First-principles data

In4BNP4 (Cm) | HSE | calculated energy gap 0.63 eV
tetragonal LaTeF (No. 129) | PBEsol+D3 | calculated energy gap 0.78 eV
orthorhombic ordered In0.5Al0.5P0.5Sb0.5 (No. 25), using the InAlAsSb cell parameters | GGA-PBEsol (remark: doubtful: the gap is so narrow that the bands may be crossed or inverted) | calculated energy gap 0.09 eV
tetragonal BaSrZn (No. 123), using the BaCaZn cell parameters | DFT-LDA | calculated energy gap 0.00 eV
rhombohedral GeSbSe3 (No. 148), using the SiSbSe3 cell parameters | HSE06+D3(BJ) | calculated energy gap 0.43 eV
monoclinic InGaS2Se (No. 8) | DD-RSH-CAM | calculated energy gap 1.80 eV
LiLaScCd (F-43m) | DFT-LDA | calculated energy gap 0.00 eV
hexagonal Ga3P2As (No. 186) | RS-DDH | calculated energy gap 1.69 eV
MgCdZn3O5 (R3m) | MVS | calculated energy gap 1.13 eV
orthorhombic ordered Mg0.25Zn0.75S0.75Se0.25 (No. 38), (001) biaxial strain, ε = -2% | MGGAC | calculated energy gap 3.17 eV
trigonal Hf3GeSn2 (No. 156) | DFT-LDA | calculated energy gap 0.00 eV
monoclinic In2SnBi2 (No. 12), (100) biaxial strain, ε = +0.5% | HSE | calculated energy gap 0.00 eV
rhombohedral ordered In0.2Al0.8P0.8Sb0.2 (No. 160) | optB86b-vdW | calculated energy gap 0.40 eV
orthorhombic ordered Ga0.2Al0.8N (No. 71) | r²SCAN | calculated energy gap 3.79 eV
orthorhombic Y2RhGe (No. 38), using the Y2AuGe cell parameters | r²SCAN-L | calculated energy gap 0.00 eV
Sc2S2Te (Immm) | HSE | calculated energy gap 1.60 eV
tetragonal TiCuAl (No. 129) | HISS | calculated energy gap 0.00 eV
tetragonal Mn3FeAl4 (No. 123) | r²SCAN (remark: doubtful: it relaxed to a cell whose proportions differ from the given one's by over 8%) | calculated energy gap 0.00 eV
monoclinic In2Ga5P4As3 (No. 8) | HSE | calculated energy gap 1.45 eV
cubic Mn2FeGa | DFT-LDA (remark: doubtful) | calculated energy gap 0.00 eV
tetragonal ordered BeZn0.5Hg0.5S2 (No. 111) | rSCAN | calculated energy gap 2.41 eV
rhombohedral ordered Cd0.4Hg0.2Zn0.4Se (No. 160) | HSE | calculated energy gap 1.05 eV
monoclinic SnTi2S6 (No. 12) | HLE17 | calculated energy gap 0.66 eV
orthorhombic ordered InAs0.25Sb0.75 (No. 25), (001) biaxial strain, ε = -1% | HSE | calculated energy gap 0.22 eV